DFT results

Within DFT-PBEsol, ZrFeCo4 in F-43m ((001) in-plane biaxial strain of -1.2%) is found to have a volume per atom of 12 Å³ per atom.
EuPd6Bi in Cmmm was studied in SevenNet-l3i5 (machine-learned potential) (remark: without LO-TO splitting), where its highest phonon wavenumber at q = 0 (without LO–TO splitting) equals 146 1/cm.
rock salt CdS in Fm-3m (5 GPa) was studied in r²SCANh, where its theoretical minimum direct band gap equals 3.364 eV. Experimentally, CdS (wurtzite, P63mc) at ambient pressure has a band gap of 2.45 eV (direct).
Y2PN2 in I4/mmm was studied in DFT (LDA) (remark: without LO-TO splitting), where its highest phonon wavenumber at q = 0 (without LO–TO splitting) equals 542 1/cm.
VNb in Pmm2 was studied in HISS (remark: doubtful: it relaxed to a cell whose proportions differ from the given one's by over 8%; without LO-TO splitting), where its highest phonon wavenumber at q = 0 (without LO–TO splitting) equals 312 1/cm.
Sc2OsNi in P4/mmm was studied in DFT-PBEsol, where its compression modulus equals 144 GPa.
15R-ZnS in R3m ((0001) in-plane biaxial strain of +1.5%) was studied in DFT (LDA), where its theoretical minimum direct band gap equals 2.243 eV. Experiment gives unstrained ZnS (β, zincblende, F-43m) a band gap of 3.84 eV.
AgNiCuAl in Pmmm was studied in PBEsol+DMFT, where its theoretical E_gap equals 0.0 eV.
MnOs4Co2Pd in I4/mmm was studied in MACE-MPA-0 (machine-learned potential), where its enthalpy of formation equals 0.4 eV per atom.
Mn3ZnC2 in P63/mmc (spins ferromagnetic) was studied in rMS-RPBEl, where its net spin moment equals 1.0 Bohr magnetons per atom.
La2Ag4Al3Si in P-4m2 was studied in DFT-PBEsol, where its enthalpy of formation equals -0.4 eV per atom.
Sc2PAs in R-3m was studied in DFT-HSE06, where its mean density of states in a window of roughly ±0.2 eV centred on EF equals 0.084 states/eV per atom.
VCr7 in I4/mmm was studied in DFT-PBEsol, where its compression modulus equals 272 GPa.
Within PET-OMAD-S (machine-learned potential), Pb4Sn2S3Te3 in P3m1 is found to have an elastic stiffness c44 of 43.18 GPa, a Poisson's ratio (Hill) of 0.295, a polycrystalline longitudinal sound velocity of 3.219 km s⁻¹, a shear sound speed (polycrystalline) of 1.736 km s⁻¹ and a Debye temperature (elastic) of 188.5 K.
Hf2Al2NbN5 in R-3m was studied in PET-OMat-S (machine-learned potential), where its volume per atom equals 10 Å³ per atom.
Mg3Cd3Se5Te in P3m1 was studied in DFT-PBEsol, where its hole effective mass (harmonic mean over directions) equals 0.299 m₀.